Relaxed structures from a DFT study of Cr on Si's site at the Si core of the basal 90° Shockley partial in SiC (P63mc)

They can include metastable forms and reference structures, such as a clean host or a free molecule. Learned potentials proposed many of the starting structures, and made any amorphous part.

The defect in the dipole's cell (C448CrSi447, net moment 2 μB), relaxed in r2SCAN:
896
Lattice="19.5527 -20.1928 -1.5565 17.7566 20.1928 1.5522 0 0 12.3107" pbc="T T T"
Si 8.975 -2.386 -0.185
C 8.89 -5.503 -0.063
C 17.58 -17.965 -0.01
Si 19.37 -17.342 -0.006
C 19.455 -15.449 -0.009
Si 15.938 -14.796 -0.009
Si 21.243 -14.824 -0.01
C 15.969 -12.905 -0.01
C 21.283 -12.921 -0.012
Si 14.205 -12.275 -0.011
Si 19.512 -12.288 -0.011
Si 24.853 -12.31 -0.02
C 14.204 -10.401 -0.012
C 19.521 -10.396 -0.011
C 24.865 -10.398 -0.014
Si 12.429 -9.79 -0.014
Si 17.742 -9.766 -0.011
Si 23.084 -9.755 -0.012
Si 28.433 -9.762 -0.016
C 12.412 -7.916 -0.019
C 17.721 -7.873 -0.011
C 23.077 -7.844 -0.01
C 28.442 -7.832 -0.009
Si 8.883 -7.352 -0.035
Si 14.171 -7.282 -0.012
Si 19.49 -7.241 -0.01
Si 24.859 -7.197 -0.009
Si 30.235 -7.208 -0.015
C 14.13 -5.405 -0.009
C 19.437 -5.351 -0.009
C 24.832 -5.284 -0.005
C 30.262 -5.29 -0.016
Si 10.645 -4.887 -0.019
Si 5.409 -4.812 -0.021
Si 15.875 -4.748 -0.007
Si 21.202 -4.706 -0.011
Si 32.086 -4.696 -0.008
Si 26.622 -4.615 0.029
C 10.654 -3.056 -0.009
C 5.491 -2.926 -0.018
C 15.774 -2.857 -0.001
C 21.088 -2.811 -0.015
C 32.174 -2.796 -0.009
Si 13.989 -2.254 0.002
Si 3.791 -2.238 0.012
Si 19.267 -2.198 -0.008
Si 24.65 -2.115 0.006
Si 30.389 -2.121 0.005
C 13.786 -0.366 0.026
C 19.058 -0.313 -0.006
C 30.698 -0.268 0.042
C 36.012 -0.304 -0.001
C 26.572 -2.676 0.084
C 4.056 -0.345 0.073
Si 5.933 0.243 0.123
Si 11.992 0.229 0.07
Si 27.195 0.544 0.371
Si 9.406 0.204 1.202
C 8.072 -3.027 1.363
Si 25.09 0.535 1.398
C 8.968 2.095 1.413
C 20.232 -17.98 1.536
C 22.119 -15.466 1.53
C 16.806 -15.432 1.529
Si 23.92 -14.851 1.522
Si 18.584 -14.808 1.529
C 13.325 -12.881 1.529
C 18.623 -12.912 1.528
C 23.953 -12.939 1.522
Si 16.856 -12.281 1.527
Si 22.178 -12.295 1.526
C 11.549 -10.409 1.526
C 16.86 -10.398 1.527
C 22.191 -10.394 1.527
C 27.54 -10.409 1.523
Si 9.772 -9.806 1.523
Si 15.084 -9.776 1.527
Si 20.408 -9.762 1.528
Si 25.76 -9.755 1.525
C 9.765 -7.941 1.511
C 15.063 -7.893 1.525
C 20.392 -7.862 1.529
C 25.762 -7.832 1.529
Si 11.53 -7.324 1.525
Si 16.824 -7.256 1.528
Si 22.168 -7.225 1.529
Si 27.548 -7.189 1.534
C 6.257 -5.455 1.516
C 11.509 -5.463 1.529
C 16.773 -5.371 1.531
C 22.12 -5.33 1.529
C 27.556 -5.269 1.546
Si 8.03 -4.876 1.457
Si 13.242 -4.787 1.529
Si 18.527 -4.726 1.53
Si 23.893 -4.675 1.531
Si 29.384 -4.661 1.539
C 2.89 -2.871 1.543
C 13.168 -2.896 1.541
C 18.414 -2.833 1.532
C 23.779 -2.78 1.529
C 29.452 -2.769 1.548
Si 6.373 -2.358 1.527
Si 11.397 -2.311 1.526
Si 16.611 -2.217 1.54
Si 21.942 -2.175 1.528
Si 33.122 -2.175 1.534
C 21.701 -0.292 1.521
C 33.376 -0.283 1.519
Si 19.898 0.328 1.535
Si 35.169 0.336 1.534
C 14.383 2.178 1.549
C 19.726 2.22 1.538
C 24.911 2.385 1.547
Si 5.182 2.797 1.545
Si 10.753 2.757 1.515
Si 16.154 2.821 1.544
Si 21.469 2.865 1.535
Si 31.856 2.892 1.549
C 5.248 4.697 1.536
C 10.688 4.66 1.531
C 16.068 4.712 1.541
C 21.396 4.75 1.542
C 31.92 4.779 1.546
Si 7.056 5.308 1.509
Si 12.469 5.316 1.539
Si 17.838 5.355 1.541
Si 23.146 5.405 1.548
Si 28.424 5.461 1.55
C 7.077 7.23 1.527
C 12.444 7.226 1.54
C 17.798 7.25 1.542
C 23.118 7.284 1.545
C 28.425 7.325 1.543
Si 10.655 7.854 1.538
Si 16.013 7.87 1.542
Si 21.341 7.888 1.543
Si 26.65 7.918 1.547
C 10.658 9.772 1.542
C 16.007 9.764 1.544
C 21.328 9.766 1.542
C 26.643 9.778 1.537
Si 14.229 10.401 1.544
Si 19.558 10.396 1.543
Si 24.867 10.384 1.539
C 14.252 12.308 1.548
C 19.572 12.287 1.545
C 24.866 12.252 1.535
Si 16.041 12.929 1.548
Si 21.347 12.899 1.542
C 21.39 14.781 1.544
Si 27.664 -2.093 1.609
C 11.156 -0.421 1.592
C 1.346 -0.317 1.554
C 16.393 -0.331 1.556
Si 3.153 0.303 1.569
Si 14.571 0.285 1.582
Si 29.937 0.387 1.566
C 3.353 2.194 1.552
C 30.081 2.286 1.568
Si 26.659 2.997 1.601
C 26.663 4.851 1.572
C 16.096 14.823 1.551
Si 17.892 15.45 1.551
C 18.006 17.346 1.557
Si 16.257 17.994 1.556
C 28.163 -0.24 1.745
C 6.746 -0.522 1.759
C 8.278 -0.527 2.472
Si 8.809 -2.357 2.906
Si 8.883 -7.339 3.045
C 8.879 -5.479 3.02
Si 10.618 -4.831 3.049
Si 24.683 -2.119 3.04
C 24.409 -0.237 2.991
Si 22.555 0.36 3.042
Si 7.942 2.719 2.972
C 7.954 4.642 3.026
C 17.575 -17.964 3.07
Si 19.366 -17.341 3.072
C 19.452 -15.448 3.069
Si 15.948 -14.782 3.069
Si 21.24 -14.823 3.067
C 15.976 -12.897 3.068
C 21.282 -12.92 3.065
Si 14.208 -12.276 3.069
Si 19.51 -12.288 3.067
Si 24.855 -12.312 3.058
C 14.206 -10.404 3.067
C 19.52 -10.396 3.067
C 24.867 -10.399 3.064
Si 12.432 -9.794 3.064
Si 17.741 -9.767 3.067
Si 23.084 -9.757 3.066
Si 28.433 -9.761 3.064
C 12.418 -7.926 3.059
C 17.72 -7.874 3.067
C 23.076 -7.845 3.067
C 28.442 -7.832 3.074
Si 14.173 -7.283 3.063
Si 19.489 -7.242 3.068
Si 24.858 -7.2 3.067
Si 30.235 -7.208 3.078
C 14.134 -5.406 3.064
C 19.435 -5.352 3.069
C 24.832 -5.289 3.067
C 30.264 -5.293 3.088
Si 5.41 -4.818 3.065
Si 15.875 -4.746 3.07
Si 21.2 -4.708 3.068
Si 32.089 -4.698 3.077
Si 26.621 -4.622 3.074
C 5.497 -2.94 3.074
C 10.576 -2.936 3.056
C 15.771 -2.853 3.076
C 21.082 -2.815 3.066
C 32.184 -2.803 3.084
C 26.571 -2.69 3.075
Si 3.786 -2.248 3.082
Si 13.981 -2.248 3.084
Si 19.265 -2.199 3.071
Si 30.414 -2.112 3.083
C 13.701 -0.366 3.139
C 3.973 -0.35 3.112
C 19.049 -0.315 3.068
C 36.008 -0.302 3.083
C 30.824 -0.25 3.054
Si 5.766 0.24 3.147
Si 0.507 0.321 3.098
Si 17.249 0.311 3.083
Si 32.568 0.359 3.066
C 6.069 2.131 3.068
C 11.663 2.12 3.086
C 17.071 2.204 3.08
C 22.353 2.247 3.077
C 32.71 2.254 3.082
C 27.524 2.381 3.145
Si 2.487 2.831 3.095
Si 13.454 2.782 3.089
Si 18.825 2.843 3.076
Si 24.068 2.93 3.096
Si 34.485 2.87 3.081
Si 29.276 3.003 3.097
C 13.377 4.681 3.08
C 18.74 4.73 3.079
C 24.029 4.802 3.097
C 29.298 4.854 3.084
Si 9.759 5.279 3.065
Si 15.157 5.335 3.081
Si 20.5 5.374 3.08
Si 25.78 5.449 3.104
Si 31.069 5.437 3.084
C 9.758 7.208 3.075
C 15.122 7.238 3.081
C 20.462 7.263 3.081
C 25.768 7.315 3.089
Si 7.978 7.863 3.069
Si 13.333 7.86 3.082
Si 18.683 7.878 3.081
Si 23.992 7.906 3.084
Si 29.31 7.921 3.082
C 13.332 9.766 3.083
C 18.672 9.765 3.082
C 23.982 9.772 3.079
Si 11.553 10.418 3.082
Si 16.898 10.399 3.083
Si 22.21 10.391 3.08
C 11.569 12.342 3.086
C 16.919 12.297 3.086
C 22.217 12.271 3.08
Si 13.368 12.949 3.087
Si 18.7 12.918 3.085
Si 23.99 12.869 3.073
C 13.414 14.848 3.09
C 18.754 14.808 3.088
Si 20.539 15.428 3.086
Si 15.224 15.466 3.09
C 15.332 17.364 3.094
Si 18.912 17.979 3.097
Si 11.822 0.22 3.187
Si 27.874 0.569 3.443
Si 8.34 0.214 4.294
C 8.058 -3.006 4.496
Si 29.966 0.546 4.489
C 8.796 2.082 4.503
C 20.23 -17.978 4.61
Si 22.037 -17.359 4.613
C 22.118 -15.464 4.605
C 16.803 -15.435 4.608
Si 18.582 -14.81 4.609
Si 23.919 -14.849 4.597
C 13.321 -12.888 4.608
C 18.622 -12.913 4.607
C 23.953 -12.938 4.597
Si 16.856 -12.281 4.608
Si 22.178 -12.295 4.603
C 11.549 -10.409 4.603
C 16.859 -10.397 4.607
C 22.191 -10.394 4.604
C 27.539 -10.41 4.6
Si 9.773 -9.807 4.598
Si 15.084 -9.775 4.605
Si 20.409 -9.761 4.606
Si 25.76 -9.754 4.603
C 9.766 -7.944 4.584
C 15.062 -7.891 4.604
C 20.393 -7.86 4.606
C 25.76 -7.83 4.607
Si 11.529 -7.322 4.589
Si 16.824 -7.256 4.606
Si 22.17 -7.223 4.606
Si 27.544 -7.18 4.612
C 6.258 -5.462 4.598
C 11.508 -5.458 4.582
C 16.772 -5.371 4.608
C 22.125 -5.325 4.607
C 27.534 -5.246 4.624
Si 8.021 -4.867 4.556
Si 13.249 -4.798 4.603
Si 18.527 -4.726 4.608
Si 23.903 -4.669 4.604
Si 29.338 -4.606 4.612
C 2.892 -2.865 4.623
C 13.183 -2.918 4.612
C 18.413 -2.833 4.611
C 23.809 -2.766 4.594
C 29.335 -2.632 4.612
Si 11.416 -2.364 4.626
Si 6.377 -2.299 4.609
Si 16.613 -2.217 4.615
Si 21.95 -2.172 4.599
Si 33.13 -2.174 4.615
C 1.362 -0.317 4.646
C 16.408 -0.331 4.622
C 21.694 -0.292 4.574
C 33.367 -0.283 4.618
Si 14.597 0.287 4.639
Si 19.893 0.328 4.598
Si 35.162 0.337 4.624
Si 25.112 0.388 4.59
C 3.368 2.189 4.636
C 14.398 2.18 4.622
C 19.718 2.22 4.614
C 24.954 2.287 4.626
C 30.138 2.396 4.625
Si 10.683 2.684 4.599
Si 5.202 2.782 4.629
Si 16.162 2.824 4.619
Si 21.46 2.866 4.613
Si 31.89 2.937 4.622
C 10.655 4.619 4.61
C 5.256 4.687 4.616
C 16.072 4.714 4.619
C 21.392 4.751 4.618
C 26.659 4.839 4.645
C 31.939 4.81 4.621
Si 7.063 5.294 4.588
Si 12.452 5.295 4.616
Si 17.84 5.356 4.618
Si 23.138 5.418 4.623
Si 28.423 5.452 4.631
C 7.08 7.222 4.604
C 12.436 7.215 4.618
C 17.799 7.251 4.62
C 23.113 7.292 4.622
C 28.424 7.319 4.623
Si 10.652 7.854 4.615
Si 16.014 7.87 4.62
Si 21.338 7.891 4.62
Si 26.65 7.918 4.625
C 10.658 9.772 4.619
C 16.007 9.765 4.621
C 21.326 9.768 4.619
C 26.643 9.777 4.615
Si 14.23 10.403 4.622
Si 19.556 10.397 4.621
Si 24.868 10.386 4.616
C 14.252 12.31 4.625
C 19.571 12.287 4.623
C 24.867 12.256 4.612
Si 16.041 12.93 4.625
Si 21.346 12.898 4.621
C 16.097 14.824 4.628
C 21.389 14.779 4.622
Si 17.893 15.451 4.628
C 18.006 17.349 4.635
Si 16.256 17.994 4.634
Si 27.377 -2.065 4.669
C 6.595 -0.402 4.689
Si 3.181 0.298 4.67
Si 26.663 2.979 4.668
C 11.026 -0.534 4.836
C 26.883 -0.233 4.783
C 9.484 -0.554 5.513
Si 8.975 -2.386 5.97
C 17.576 -17.965 6.146
Si 19.368 -17.342 6.149
C 19.454 -15.449 6.147
Si 15.936 -14.796 6.146
Si 21.242 -14.824 6.145
C 15.969 -12.905 6.145
C 21.283 -12.921 6.143
Si 14.204 -12.276 6.145
Si 19.511 -12.288 6.144
Si 24.853 -12.31 6.136
C 14.204 -10.402 6.143
C 19.52 -10.396 6.144
C 24.865 -10.398 6.141
Si 12.429 -9.79 6.142
Si 17.742 -9.766 6.145
Si 23.083 -9.756 6.143
Si 28.433 -9.762 6.14
C 12.412 -7.916 6.136
C 17.721 -7.873 6.145
C 23.076 -7.845 6.145
C 28.442 -7.832 6.146
Si 8.883 -7.353 6.12
Si 14.171 -7.282 6.143
Si 19.49 -7.241 6.145
Si 24.857 -7.199 6.146
Si 30.235 -7.207 6.139
C 8.89 -5.503 6.092
C 14.131 -5.405 6.146
C 19.437 -5.35 6.146
C 30.26 -5.29 6.137
Si 10.645 -4.887 6.136
Si 5.409 -4.812 6.135
Si 15.875 -4.748 6.148
Si 21.202 -4.706 6.145
Si 32.081 -4.689 6.147
C 10.654 -3.056 6.146
C 5.492 -2.926 6.137
C 21.088 -2.81 6.142
C 32.162 -2.783 6.144
Si 19.267 -2.197 6.148
Si 30.373 -2.105 6.132
C 24.231 -0.262 6.097
C 30.643 -0.215 6.083
Si 22.489 0.351 6.125
Si 32.494 0.371 6.132
C 11.689 2.121 6.142
C 22.341 2.246 6.147
Si 7.953 2.723 6.091
Si 24.058 2.937 6.147
C 7.958 4.645 6.126
Si 9.759 5.282 6.144
Si 7.978 7.863 6.147
C 24.828 -5.287 6.15
Si 26.617 -4.62 6.183
C 15.775 -2.857 6.155
C 26.559 -2.687 6.24
Si 13.99 -2.254 6.158
Si 3.791 -2.238 6.168
Si 24.64 -2.116 6.162
C 13.786 -0.366 6.182
C 4.056 -0.345 6.229
C 19.059 -0.312 6.151
C 36.011 -0.304 6.157
Si 11.992 0.229 6.226
Si 0.5 0.322 6.172
Si 17.243 0.311 6.165
C 6.099 2.14 6.185
C 17.068 2.203 6.161
C 32.696 2.256 6.16
C 27.508 2.362 6.216
Si 13.466 2.794 6.152
Si 18.825 2.841 6.157
Si 34.479 2.867 6.162
Si 29.263 2.954 6.173
C 13.382 4.688 6.155
C 18.741 4.729 6.158
C 24.025 4.806 6.154
C 29.29 4.825 6.168
Si 15.16 5.338 6.156
Si 20.5 5.373 6.158
Si 25.778 5.45 6.175
Si 31.061 5.426 6.161
C 9.759 7.21 6.152
C 15.124 7.24 6.158
C 20.463 7.262 6.159
C 25.767 7.315 6.164
Si 13.334 7.859 6.156
Si 18.683 7.878 6.159
Si 23.992 7.906 6.161
Si 29.309 7.921 6.16
C 13.334 9.764 6.159
C 18.672 9.765 6.16
C 23.982 9.772 6.156
Si 11.556 10.413 6.159
Si 16.898 10.399 6.161
Si 22.21 10.391 6.158
C 11.575 12.33 6.164
C 16.919 12.297 6.164
C 22.217 12.271 6.158
Si 13.37 12.948 6.166
Si 18.7 12.919 6.163
Si 23.991 12.866 6.153
C 13.418 14.847 6.171
C 18.754 14.809 6.166
Si 20.54 15.43 6.164
Si 15.226 15.466 6.169
C 15.336 17.363 6.173
Si 18.914 17.98 6.178
Si 5.933 0.243 6.279
Si 27.156 0.546 6.496
Si 9.407 0.204 7.357
C 8.073 -3.027 7.518
Si 25.077 0.541 7.549
Si 8.03 -4.877 7.612
C 8.968 2.095 7.568
C 20.231 -17.98 7.691
C 22.119 -15.466 7.686
C 16.804 -15.433 7.685
Si 23.919 -14.851 7.678
Si 18.582 -14.809 7.684
C 13.324 -12.885 7.684
C 18.622 -12.913 7.683
C 23.953 -12.939 7.677
Si 16.855 -12.282 7.683
Si 22.178 -12.295 7.681
C 11.549 -10.41 7.682
C 16.859 -10.398 7.682
C 22.191 -10.394 7.682
C 27.539 -10.409 7.678
Si 9.773 -9.807 7.678
Si 15.084 -9.777 7.682
Si 20.408 -9.762 7.683
Si 25.76 -9.755 7.68
C 9.765 -7.942 7.666
C 15.063 -7.893 7.681
C 20.392 -7.862 7.684
C 25.761 -7.833 7.684
Si 11.53 -7.325 7.681
Si 16.824 -7.256 7.684
Si 22.167 -7.225 7.684
Si 27.548 -7.189 7.689
C 6.257 -5.456 7.671
C 11.509 -5.464 7.684
C 16.773 -5.371 7.686
C 22.119 -5.33 7.685
C 27.555 -5.27 7.701
Si 13.242 -4.787 7.684
Si 18.527 -4.726 7.686
Si 23.893 -4.675 7.687
Si 29.381 -4.66 7.688
C 2.889 -2.871 7.698
C 13.168 -2.896 7.696
C 18.414 -2.833 7.688
C 23.778 -2.78 7.689
C 29.445 -2.765 7.688
Si 6.373 -2.358 7.682
Si 11.397 -2.311 7.681
Si 16.611 -2.216 7.695
Si 21.94 -2.174 7.686
Si 33.114 -2.171 7.689
Si 27.654 -2.094 7.749
C 11.156 -0.421 7.747
C 1.346 -0.317 7.71
C 16.394 -0.331 7.712
C 21.697 -0.292 7.684
C 33.355 -0.279 7.668
Si 3.153 0.302 7.725
Si 14.572 0.285 7.737
Si 19.896 0.329 7.694
Si 35.159 0.336 7.687
Si 29.906 0.396 7.673
C 3.353 2.194 7.708
C 14.383 2.178 7.705
C 19.725 2.221 7.695
C 30.075 2.289 7.707
C 24.901 2.391 7.697
Si 5.182 2.797 7.701
Si 10.753 2.757 7.67
Si 16.154 2.821 7.7
Si 21.468 2.865 7.692
Si 31.851 2.893 7.701
Si 26.648 3.005 7.739
C 5.248 4.697 7.691
C 10.688 4.66 7.686
C 16.068 4.712 7.697
C 21.395 4.75 7.698
C 31.918 4.779 7.7
C 26.659 4.857 7.72
Si 7.056 5.308 7.664
Si 12.469 5.315 7.694
Si 17.838 5.355 7.697
Si 23.146 5.406 7.703
Si 28.423 5.46 7.703
C 7.077 7.23 7.682
C 12.444 7.226 7.696
C 17.798 7.25 7.698
C 23.118 7.284 7.701
C 28.425 7.324 7.698
Si 10.655 7.854 7.693
Si 16.013 7.87 7.698
Si 21.341 7.888 7.698
Si 26.65 7.918 7.702
C 10.658 9.772 7.697
C 16.007 9.764 7.699
C 21.328 9.766 7.697
C 26.643 9.778 7.693
Si 14.229 10.402 7.7
Si 19.558 10.396 7.699
Si 24.867 10.384 7.695
C 14.252 12.308 7.704
C 19.572 12.287 7.701
C 24.866 12.252 7.69
Si 16.041 12.929 7.703
Si 21.347 12.899 7.698
C 16.096 14.824 7.707
C 21.39 14.781 7.699
Si 17.892 15.45 7.707
C 18.005 17.346 7.713
Si 16.256 17.994 7.712
C 28.141 -0.244 7.836
C 6.746 -0.522 7.915
C 8.278 -0.527 8.627
Si 8.809 -2.357 9.061
C 30.803 -0.275 9.131
Si 7.942 2.719 9.127
C 17.572 -17.965 9.225
Si 19.364 -17.342 9.227
C 19.451 -15.448 9.224
Si 15.947 -14.784 9.225
Si 21.24 -14.823 9.223
C 15.975 -12.899 9.223
C 21.281 -12.92 9.22
Si 14.207 -12.278 9.224
Si 19.51 -12.288 9.222
Si 24.855 -12.312 9.214
C 14.206 -10.405 9.222
C 19.52 -10.396 9.222
C 24.867 -10.399 9.219
Si 12.432 -9.795 9.219
Si 17.741 -9.767 9.222
Si 23.084 -9.756 9.221
Si 28.433 -9.761 9.22
C 12.418 -7.926 9.214
C 17.72 -7.874 9.223
C 23.077 -7.845 9.223
C 28.442 -7.831 9.229
Si 8.883 -7.34 9.2
Si 14.173 -7.284 9.218
Si 19.489 -7.242 9.223
Si 24.859 -7.199 9.223
Si 30.235 -7.207 9.232
C 8.879 -5.479 9.175
C 14.134 -5.406 9.219
C 19.435 -5.352 9.225
C 24.833 -5.288 9.223
C 30.262 -5.289 9.241
Si 5.41 -4.818 9.221
Si 10.618 -4.831 9.204
Si 15.874 -4.746 9.225
Si 21.2 -4.708 9.224
Si 32.088 -4.698 9.232
Si 26.624 -4.619 9.23
C 5.497 -2.94 9.229
C 10.576 -2.936 9.211
C 15.771 -2.853 9.232
C 21.081 -2.815 9.224
C 32.179 -2.801 9.239
C 26.578 -2.684 9.232
Si 3.786 -2.248 9.237
Si 13.98 -2.248 9.24
Si 19.265 -2.199 9.228
Si 24.688 -2.119 9.197
Si 30.402 -2.123 9.222
C 19.049 -0.315 9.226
C 36.001 -0.302 9.235
C 24.426 -0.235 9.154
Si 17.249 0.311 9.24
Si 22.561 0.361 9.203
Si 32.548 0.367 9.222
C 6.069 2.131 9.223
C 11.663 2.12 9.241
C 17.071 2.204 9.236
C 22.355 2.247 9.234
C 32.703 2.256 9.235
Si 2.486 2.83 9.25
Si 13.454 2.782 9.244
Si 18.826 2.843 9.232
Si 34.481 2.87 9.236
Si 29.261 2.982 9.243
C 7.954 4.642 9.182
C 13.377 4.681 9.235
C 18.741 4.73 9.235
C 29.296 4.845 9.236
Si 9.759 5.279 9.22
Si 15.157 5.335 9.237
Si 20.5 5.374 9.236
Si 31.066 5.432 9.239
C 9.758 7.208 9.23
C 15.122 7.238 9.237
C 20.463 7.263 9.237
C 25.769 7.314 9.245
Si 7.978 7.863 9.225
Si 13.333 7.86 9.237
Si 18.683 7.878 9.236
Si 23.993 7.905 9.24
Si 29.31 7.918 9.238
C 13.332 9.767 9.239
C 18.672 9.765 9.237
C 23.983 9.771 9.234
Si 11.553 10.418 9.237
Si 16.898 10.399 9.238
Si 22.211 10.391 9.236
C 11.569 12.343 9.241
C 16.919 12.297 9.241
C 22.217 12.271 9.236
Si 18.7 12.918 9.24
Si 23.99 12.869 9.229
Si 13.367 12.951 9.241
C 18.754 14.808 9.244
C 13.412 14.851 9.243
Si 20.539 15.428 9.241
Si 15.222 15.468 9.245
C 15.327 17.366 9.248
C 13.7 -0.366 9.294
C 3.974 -0.35 9.267
Si 5.767 0.24 9.303
Si 11.821 0.22 9.342
Si 0.504 0.321 9.252
C 27.502 2.396 9.277
Si 24.07 2.933 9.251
C 24.03 4.803 9.253
Si 25.782 5.448 9.259
Si 18.912 17.979 9.253
Si 27.885 0.591 9.521
Si 8.34 0.214 10.449
C 9.766 -7.944 10.739
Si 11.529 -7.322 10.744
C 11.508 -5.458 10.737
Si 8.021 -4.868 10.711
C 8.058 -3.006 10.651
C 21.7 -0.293 10.732
Si 25.151 0.397 10.744
Cr 29.999 0.485 10.69
C 8.796 2.082 10.658
Si 7.063 5.294 10.743
C 20.23 -17.978 10.765
Si 22.037 -17.359 10.767
C 22.118 -15.464 10.76
C 16.803 -15.435 10.764
Si 18.582 -14.81 10.764
Si 23.919 -14.849 10.753
C 13.322 -12.89 10.763
C 18.622 -12.913 10.762
C 23.953 -12.938 10.753
Si 16.856 -12.282 10.763
Si 22.178 -12.295 10.758
C 11.55 -10.41 10.758
C 16.859 -10.398 10.762
C 22.191 -10.394 10.76
C 27.539 -10.41 10.755
Si 9.773 -9.807 10.753
Si 15.084 -9.775 10.76
Si 20.409 -9.761 10.761
Si 25.76 -9.754 10.758
C 15.062 -7.891 10.759
C 20.393 -7.86 10.762
C 25.761 -7.83 10.762
Si 16.824 -7.256 10.761
Si 22.17 -7.223 10.762
Si 27.545 -7.179 10.768
C 6.258 -5.462 10.753
C 16.772 -5.371 10.764
C 22.127 -5.325 10.762
C 27.537 -5.243 10.78
Si 13.248 -4.798 10.758
Si 18.526 -4.726 10.764
Si 23.905 -4.668 10.76
Si 29.342 -4.609 10.769
C 2.892 -2.865 10.778
C 13.183 -2.918 10.768
C 18.412 -2.834 10.766
C 23.813 -2.765 10.75
C 29.345 -2.626 10.774
Si 11.416 -2.364 10.781
Si 6.377 -2.299 10.765
Si 16.612 -2.217 10.771
Si 21.953 -2.173 10.755
Si 33.127 -2.176 10.77
Si 27.401 -2.061 10.823
C 6.595 -0.402 10.844
C 1.36 -0.317 10.799
C 16.407 -0.331 10.778
C 33.359 -0.284 10.769
Si 3.18 0.298 10.824
Si 14.596 0.287 10.795
Si 19.896 0.328 10.755
Si 35.158 0.336 10.777
C 3.367 2.189 10.791
C 14.398 2.18 10.778
C 19.721 2.22 10.77
C 24.96 2.288 10.782
C 30.119 2.407 10.78
Si 10.683 2.684 10.754
Si 5.202 2.782 10.784
Si 16.162 2.824 10.775
Si 21.463 2.866 10.77
Si 31.882 2.928 10.777
Si 26.667 2.978 10.822
C 10.655 4.619 10.765
C 5.256 4.687 10.771
C 16.072 4.714 10.774
C 21.393 4.751 10.774
C 26.662 4.837 10.801
C 31.938 4.805 10.777
Si 12.452 5.295 10.771
Si 17.84 5.356 10.774
Si 23.14 5.418 10.78
Si 28.427 5.445 10.786
C 7.08 7.222 10.76
C 12.435 7.215 10.773
C 17.799 7.251 10.775
C 23.114 7.292 10.778
C 28.426 7.315 10.779
Si 10.652 7.854 10.77
Si 16.014 7.87 10.775
Si 21.339 7.891 10.776
Si 26.651 7.915 10.781
C 10.657 9.772 10.774
C 16.007 9.765 10.776
C 21.327 9.768 10.775
C 26.644 9.775 10.771
Si 14.23 10.404 10.776
Si 19.557 10.397 10.776
Si 24.868 10.385 10.772
C 14.251 12.311 10.779
C 19.571 12.287 10.778
C 24.867 12.256 10.767
Si 16.041 12.93 10.78
Si 21.346 12.898 10.776
C 16.096 14.825 10.782
C 21.389 14.779 10.778
Si 17.892 15.451 10.783
C 18.004 17.349 10.79
Si 16.253 17.995 10.788
C 26.969 -0.213 10.933
C 11.026 -0.534 10.991
C 9.484 -0.554 11.668
C 24.258 -0.258 12.245
Si 7.953 2.723 12.246
Si 0.5 0.322 12.326
Si 17.243 0.311 12.319
Si 22.504 0.352 12.276
Si 32.508 0.366 12.299
C 6.099 2.14 12.34
C 11.689 2.121 12.297
C 17.069 2.203 12.316
C 22.349 2.246 12.303
C 32.697 2.254 12.317
Si 13.466 2.794 12.308
Si 18.826 2.841 12.312
Si 24.067 2.935 12.306
Si 29.259 2.943 12.342
Si 34.479 2.867 12.318
C 7.958 4.645 12.281
C 13.382 4.688 12.31
C 18.741 4.729 12.313
C 24.028 4.804 12.311
C 29.292 4.82 12.328
Si 9.759 5.282 12.3
Si 15.16 5.338 12.311
Si 20.5 5.373 12.314
Si 25.782 5.445 12.333
Si 31.062 5.423 12.318
C 9.759 7.21 12.307
C 15.124 7.24 12.313
C 20.463 7.262 12.315
C 25.769 7.312 12.321
Si 7.978 7.863 12.302
Si 13.334 7.859 12.311
Si 18.683 7.878 12.315
Si 23.993 7.904 12.317
Si 29.31 7.92 12.315
C 13.334 9.764 12.314
C 18.672 9.765 12.315
C 23.983 9.771 12.312
Si 11.555 10.413 12.314
Si 16.898 10.399 12.316
Si 22.211 10.391 12.313
C 11.574 12.331 12.319
C 16.918 12.298 12.318
C 22.217 12.27 12.313
Si 13.37 12.947 12.32
Si 18.7 12.919 12.318
Si 23.991 12.866 12.308
C 13.418 14.845 12.324
C 18.754 14.809 12.321
Si 20.54 15.43 12.319
Si 15.226 15.466 12.323
C 15.335 17.364 12.327
Si 18.914 17.98 12.332
C 27.507 2.363 12.382
